DFT results

Crystal  Symmetry  System  lab value  Theory  Result
TiSSe  P3m1  in the unit cell of HfSSe  -  rev-vdW-DF2  elastic stiffness constant C33 13.21 GPa; elastic stiffness constant C44 8.10 GPa; Poisson's ratio (Voigt–Reuss–Hill average) 0.108
rutile niobium dioxide  P42/mnm  -  NbO2 (low-temperature phase (distorted rutile), I41/a): Debye temperature 596 K (from elastic constants); NbO2 (tetragonal, I41/a): Poisson's ratio 0.318 (298 K, Hill average from single-crystal constants, ultrasonic pulse), longitudinal speed of sound 7.832 km/s (296 K, Hill average from single-crystal constants, ultrasonic pulse), transverse speed of sound 4.069 km/s (298 K, Hill average from single-crystal constants, ultrasonic pulse)  PBE  elastic stiffness constant C33 346.1 GPa; elastic stiffness constant C44 92.36 GPa; Poisson's ratio (Voigt–Reuss–Hill average) 0.315; speed of sound (longitudinal, polycrystalline) 7.982 km s⁻¹; isotropic aggregate V_S 4.149 km s⁻¹; θ_D^el 604.0 K
ordered Hg0.25Zn0.75S0.5Se0.5  P3m1  -  -  r2SCAN  elastic stiffness constant C33 128.9 GPa; elastic stiffness constant C44 21.47 GPa; Poisson's ratio (Voigt–Reuss–Hill average) 0.326; speed of sound (longitudinal, polycrystalline) 4.194 km s⁻¹; isotropic aggregate V_S 2.131 km s⁻¹; θ_D^el 251.4 K
WMoTe4  P-3m1  -  -  rVV10  elastic stiffness constant C33 50.46 GPa; elastic stiffness constant C44 16.81 GPa; Poisson's ratio (Voigt–Reuss–Hill average) 0.222
BaSnTi2O6  P4/mmm  -  -  PBEsol  elastic stiffness constant C33 321.3 GPa; elastic stiffness constant C44 90.78 GPa; Poisson's ratio (Voigt–Reuss–Hill average) 0.276; speed of sound (longitudinal, polycrystalline) 7.184 km s⁻¹; isotropic aggregate V_S 3.994 km s⁻¹; θ_D^el 575.1 K
AlBNP  P3m1  -  -  PBE  elastic stiffness constant C33 380.4 GPa; elastic stiffness constant C44 80.40 GPa; Poisson's ratio (Voigt–Reuss–Hill average) 0.215; speed of sound (longitudinal, polycrystalline) 10.37 km s⁻¹; isotropic aggregate V_S 6.247 km s⁻¹; θ_D^el 907.6 K
CaCd2P2  P-3m1  -  -  r2SCAN  elastic stiffness constant C33 98.36 GPa; elastic stiffness constant C44 34.01 GPa; Poisson's ratio (Voigt–Reuss–Hill average) 0.247; speed of sound (longitudinal, polycrystalline) 4.798 km s⁻¹; isotropic aggregate V_S 2.780 km s⁻¹; θ_D^el 325.6 K
3R-tungsten disulfide  -  -  -  optB88-vdW  elastic stiffness constant C33 47.22 GPa; elastic stiffness constant C44 14.00 GPa